Calculated properties

Sc₄InSnC₂ (11-20) [P-6m2] (slab thickness = 8.3 Å) was studied in r2SCAN+SOC (remark: doubtful: it includes the strain energy of another functional's geometry), where its γ_surf equals 1.55 J m⁻².
Sc₄BBi₂ (001) [I4/mmm] (slab thickness = 7.5 Å) was studied in hybrid DFT (HSE06) (remark: doubtful: it includes the strain energy of another functional's geometry), where its γ_surf equals 0.54 J m⁻².
Within DFT (r2SCAN), Mg₃ZnAl₃Ge₂ (10-10) [P-62m] (slab thickness = 5.8 Å) is found to have a γ_surf of 0.90 J m⁻².
Within DFT-PBEsol, the (11-20) surface of BaPdZn2 [R3m] (6.6 Å film) is found to have a γ_surf of 0.80 J m⁻².
The (11-20) surface of MgZr3Rh4 [R-3m] (11.4 Å film) was studied in SevenNet-l3i5 (machine-learned potential), where its γ_surf equals 1.15 J m⁻².
PtNiCu₃ (010) [Imm2] (slab thickness = 5.3 Å) was studied in DFT-PBEsol, where its γ_surf equals 2.10 J m⁻².
The (100) surface of Ti2BN [Cmcm] (4.7 Å film) was studied in HSE12s (remark: doubtful: it includes the strain energy of another functional's geometry), where its γ_surf equals 3.26 J m⁻².
Ta₈Ni (110) [I4/mmm] (slab thickness = 13.5 Å) was studied in DFT-PBEsol, where its γ_surf equals 2.80 J m⁻².
CaCuBi (10-10) [P-62m] (slab thickness = 6.2 Å) was studied in PET-MAD-S 1.6 (machine-learned potential), where its γ_surf equals 0.83 J m⁻².
Within PET-OMat-S (machine-learned potential), YScCu (110) [I4mm] (slab thickness = 9.4 Å) is found to have a γ_surf of 0.88 J m⁻².
Sc₃Ru₂Au (110) [P4/mmm] (slab thickness = 9.2 Å) was studied in HISS (remark: doubtful: it includes the strain energy of another functional's geometry), where its γ_surf equals 2.00 J m⁻².
Li₂HgHF₆ (100) [C2/m] (slab thickness = 11.2 Å) was studied in DFT-PBEsol, where its γ_surf equals 0.20 J m⁻².